Simulation summary

According to r2SCAN+D3(BJ), MgSnO2 in I4mm has a calculated Eg of 2.46 eV.
According to r2SCAN+D3(BJ)-ATM+SOC, KZnSH in R-3m has a formation energy from the elements of -0.84 eV/atom.
According to rVV10, Ag2TeBr6 in R-3 (remark: without LO-TO splitting) has a highest optical phonon frequency at Γ of 167 cm⁻¹.
According to r2SCAN, Na3TeO4Cl in P-43m (remark: doubtful) has a harmonic mean of the directional hole effective masses of 3.044 mₑ.
At the r2SCAN+rVV10 level, Mg6SnO8 in Fm-3m (remark: doubtful) shows a harmonic mean of the directional hole effective masses of 1.570 mₑ.
According to PET-OMat-S (machine-learned potential), KNaLiP in R3m (remark: without LO-TO splitting) has a highest optical phonon frequency at Γ of 324 cm⁻¹.
According to MS2, RbAsSe3 in Immm has a calculated Eg of 0.73 eV.
According to r2SCAN+D3(BJ), orthorhombic CuGeO3 (remark: not the ground state) has a formation energy from the elements of -1.36 eV/atom.
According to optB88-vdW, Pt2S3Te in P3m1 (+3% biaxial strain in the (0001) plane) has a volume per atom of 20.6 Å³/atom.
At the rVV10 level, ordered Hf0.5Ti0.5Te2 in P2/m (remark: without LO-TO splitting) shows a highest optical phonon frequency at Γ of 224 cm⁻¹.
In the lab, unstrained MgSe (phase not stated) shows a refractive index of 2.42 (at 589 nm). In the lab, unstrained MgSe (rock-salt, Fm-3m) shows an electronic permittivity of 5.95. According to PBEsol, zinc-blende MgSe in F-43m (+1.2% biaxial strain in the (111) plane) has an average high-frequency dielectric constant of 4.738, a directionally averaged long-wavelength refractive index of 2.177 and a Δn (ne − no) of -0.003.
According to PBEsol, RhZnAl4 in I4_1/amd has a formation energy from the elements of -0.36 eV/atom.
According to HSE06, Zr3TiO in Pm-3m (remark: without LO-TO splitting) has a highest optical phonon frequency at Γ of 499 cm⁻¹.
At the LDA level, Ba3MgO in Pm-3m (+2% (001) biaxial strain) shows a minimum optical phonon frequency ω_min at the Γ point (imaginary modes negative) of 33.26 cm⁻¹.
At the MACE-MPA-0+D3(BJ) (machine-learned potential) level, Sb4S5 in P21 (remark: doubtful: it relaxed to a cell whose proportions differ from the given one's by over 8%) shows a minimum optical phonon frequency ω_min at the Γ point (imaginary modes negative) of 21.31 cm⁻¹.
According to PBEsol, Ca2AlSi3 in Imm2 has a minimum optical phonon frequency ω_min at the Γ point (imaginary modes negative) of 105.2 cm⁻¹, a λ of 0.545 and an electronic MFP λe (T = 300 K) of 5.570 nm.
According to DD-PBE0, C4F12P2 in P-1 (at p = 1.5 GPa) has a calculated Eg^dir of 7.305 eV.
According to HSE06, Y2PdAuAl4 in Amm2 (remark: doubtful: it includes the strain energy of another functional's geometry) has a formation energy from the elements of -0.86 eV/atom.
According to vdW-DF2, RuNiZnGa in F-43m has a formation energy from the elements of -0.13 eV/atom.
At the PBEsol level, HfZrMoAu in F-43m (remark: without LO-TO splitting) shows a highest optical phonon frequency at Γ of 190 cm⁻¹.
At the HSE06 level, IrRe3 in Pm-3m shows a near-Fermi-level density of states (DOS, window half-width ≈ 0.2 eV) of 0.579 states/eV per atom and a mean Fermi speed of 6.695 10⁵ m/s.
According to SOGGA11-X, Hg3S2Se in R3m has a calculated Eg of 1.69 eV.
At the DD-PBE0 level, Ba2ZrPbO6 in I4/m shows a calculated Eg of 4.08 eV.
At the HSE06+D3(BJ) level, downeyite (SeO2) (+1.5% shear deformation between [110] and [001]) shows a minimum optical phonon frequency ω_min at the Γ point (imaginary modes negative) of 45.65 cm⁻¹.
According to GLLB-SC, InGaAl4P6 in P3m1 (-3% (0001) biaxial strain) has a calculated Eg^dir of 2.447 eV.
According to MS-PBEl, SnZr3STe7 in P3m1 (-1.2% (0001) biaxial strain) has a near-Fermi-level density of states (DOS, window half-width ≈ 0.4 eV) of 0.313 states/eV per atom.
According to HSE06, ScGe in P21/m has a calculated Eg of 0.00 eV.
According to GFN1-xTB (tight binding), AgIr7 in P4/mmm (remark: without LO-TO splitting) has a highest optical phonon frequency at Γ of 162 cm⁻¹.
According to PBEsol, In2GaAs2Sb in P3m1 has a volume per atom of 28.4 Å³/atom.
At the LDA level, Mn3CdN in Pm-3m (remark: not the ground state) shows a formation energy from the elements of -0.19 eV/atom.
At the r2SCAN level, InGa6P5As2 in R3m shows a formation energy from the elements of -0.46 eV/atom.
At the HSE06 level, Zr2Ti2PbSn in I4mm shows a volume per atom of 21.1 Å³/atom.